{"formula": "a-HfO2/ML-WSe2", "case": "O atom (bonded to 4 Hf at 2.13 to 2.35 Å; 2.1 Å from the defect's centre; 6.3 Å into the amorphous HfO2 from the interface) at an O vacancy (charge +2; 4.2 Å into the amorphous HfO2 from the interface) in a stack", "xc": "PBEsol ΔSCF on HSE06+D3(BJ) geometries", "remark": "atoms' shifts narrowly missed their lab check; one small model of the interface; atoms move off their sites", "core-level shift (CLS) of O 1s from its mean binding energy inside the pristine (defect-free) amorphous HfO2 [eV]": 0.50, "O 1s ΔBE (initial-state part, ref. mean BE inside a-HfO2 without the defect) [eV]": 0.57, "final-state relaxation component of the oxygen 1s photoemission shift from the average line inside the amorphous HfO2 before the defect is introduced [eV]": -0.07}
{"formula": "monoclinic HfO2(010) slab contacted on both sides by TiN(001)", "case": "O atom (bonded to 3 Hf at 2.08 to 2.16 Å and 1 Ti at 2.23 Å; 2.9 Å from the defect's centre; 2.2 Å into the monoclinic HfO2(010) from the electrode's outer plane) at an O vacancy (2.2 Å into the monoclinic HfO2(010) from the electrode's outer plane) in a stack", "xc": "PBEsol ΔSCF on r2SCAN geometries", "remark": "atoms' shifts narrowly missed their lab check; one small model of the interface; the stack has a lower, rebuilt form", "ΔE_B(O 1s) relative to the same atom in the defect-free system [eV]": -0.12, "initial-state part of the defect-induced O 1s BE shift (same atom, with vs. without the defect) [eV]": -0.03, "final-state component of the O 1s CLS vs. the same atom in the defect-free cell [eV]": -0.09}
{"formula": "SiO2 on (001)-oriented Si with 1.5% compressive biaxial strain applied", "case": "O atom (bonded to 2 Si at 1.62 to 1.64 Å with an angle of 131°; 2.5 Å from the defect's centre; 2.9 Å into the amorphous SiO2 from the interface) at an O vacancy (charge 0; 2.7 Å into the amorphous SiO2 from the interface) in a stack", "xc": "PBEsol ΔSCF on HSE06 geometries", "remark": "atoms' shifts narrowly missed their lab check; one small model of the interface", "ΔE_B(O 1s) relative to the same atom in the defect-free system [eV]": -0.30, "initial-state part of the defect-induced O 1s BE shift (same atom, with vs. without the defect) [eV]": -0.05, "final-state component of the O 1s CLS vs. the same atom in the defect-free cell [eV]": -0.25}
{"formula": "amorphous In-Zn oxide (In:Zn = 2:1)", "case": "O atom (neighbours Zn at 2.04 Å (which has 4 O), In at 2.15 Å (6 O), In at 2.17 Å (5 O), In at 2.42 Å (6 O); 3.99 Å from the defect) at an O vacancy holding one H (charge +1; as H on metal; the missing O was bonded to 3 In; nearest metals In at 2.1 Å, In at 2.2 Å, In at 2.5 Å, Zn at 3.1 Å and Zn at 3.1 Å)", "xc": "r2SCAN ΔSCF", "remark": "not checked against measurements; a learned potential made the glass; without the cell's charged background, about 0.2 eV higher per unit of positive charge", "ΔBE(O 1s) relative to the O mean in the defect-free film [eV]": 0.60}
{"formula": "Si(001)–Al2O3 interface", "case": "O atom (bonded to 3 Al at 1.73 to 2.03 Å; 3.3 Å from the defect's centre; 2.5 Å into the amorphous Al2O3 from the interface) at a Si dangling bond (backed by two Si and one O) (charge -1; 0.6 Å into the Si from the interface) in a stack", "xc": "r2SCAN ΔSCF on HSE06 geometries", "remark": "atoms' shifts narrowly missed their lab check; one small model of the interface", "ΔE_B(O 1s) relative to the same atom in the defect-free system [eV]": -0.35}
{"formula": "amorphous Ga-Zn oxide (Ga:Zn = 5:1)", "case": "O atom (neighbours Ga at 1.82 Å (which has 4 O), Ga at 1.84 Å (4 O), Zn at 1.99 Å (4 O)), defect-free, quenched sample 5", "xc": "HSE06 ΔSCF on r2SCAN geometries", "remark": "not checked against measurements; a learned potential made the glass", "ΔBE(O 1s) relative to the O mean in the defect-free film [eV]": 0.05}
{"formula": "hafnon (hafnium silicate)", "case": "(v_O–H_i) defect complex, charge -1, atom: O with 1 Si at 1.62 Å and 2 Hf at 2.24 to 2.32 Å, 4.1 Å from the defect", "xc": "PBEsol ΔSCF on r2SCAN geometries", "remark": "such values missed their lab check", "binding-energy shift of the O 1s photoemission peak from its position in the defect-free material [eV]": -0.73}
{"formula": "amorphous In-Ga-Zn oxide (In:Ga:Zn = 3:1:1)", "case": "O atom (neighbours In at 2.08 Å (which has 5 O), In at 2.22 Å (6 O), In at 2.44 Å (5 O), In at 2.52 Å (5 O); 3.9 Å from the defect) at an O vacancy holding two H (charge 0; as two H on metals; the missing O was bonded to 3 In and 1 Zn; nearest metals In at 2.1 Å, In at 2.1 Å, Zn at 2.3 Å, In at 2.5 Å and Zn at 2.9 Å)", "xc": "HSE06 ΔSCF on r2SCAN geometries", "remark": "not checked against measurements; a learned potential made the glass", "ΔBE(O 1s) relative to the O mean in the defect-free film [eV]": -0.59}